Q: What does PET-OMAD-S (machine-learned potential) give for Li12As2BiP (Imm2) (-1.2% uniaxial strain along [010])?
A: The strain-induced change in total energy is 0.672 meV per atom and the uniaxial stress (+ tensile, − compressive) is -1.096 GPa.

Task: estimate the GFN1-xTB (tight binding) result for Pb₃CdSe₄ (P4/mmm, No. 123) (-3% uniaxial strain along [110]).
Answer: strain-induced change in total energy 16.66 meV per atom and uniaxial stress (+ tensile, − compressive) -7.189 GPa

Q: What does DFT-r2SCAN give for Na₂BaSrB₂O₆ (Cm, No. 8) (-1% biaxial strain in the (100) plane)?
A: The strain-induced change in total energy is 1.370 meV per atom and the half-trace of the in-plane stress tensor (compression negative) is -1.548 GPa.

Task: estimate the PET-OMat-S (machine-learned potential) result for Ru₂IrCo₃Ni₂ (Pmmm, No. 47) (-0.75% biaxial strain in the (001) plane).
Answer: strain-induced change in total energy 1.410 meV per atom and half-trace of the in-plane stress tensor (compression negative) -2.519 GPa

Task: estimate the PET-OMat-S (machine-learned potential) result for V₃Mo₂Cr₄ (P3̄m1, No. 164) (+4.5% shear strain between [1-100] and [11-20]).
Answer: strain-induced change in total energy 6.311 meV per atom and shear stress τ 3.472 GPa

Task: estimate the DFT-PBEsol result for altaite (lead(II) telluride) (+1.2% shear strain between [110] and [001]).
Answer: strain-induced change in total energy 0.221 meV per atom and shear stress τ 0.177 GPa

Q: What does DFT-r2SCAN give for KHg₄Bi₃ (P4/mmm, No. 123) (-4.5% biaxial strain in the (001) plane)?
A: The strain-induced change in total energy is 16.13 meV per atom and the half-trace of the in-plane stress tensor (compression negative) is -1.262 GPa.

Task: estimate the CHGNet 0.3.0 (machine-learned potential) result for NiAg₂CuO₄ (P2/m, No. 10) (+1% biaxial strain in the (001) plane, other dimensions held).
Answer: strain-induced change in total energy 1.722 meV per atom and half-trace of the in-plane stress tensor (compression negative) 2.160 GPa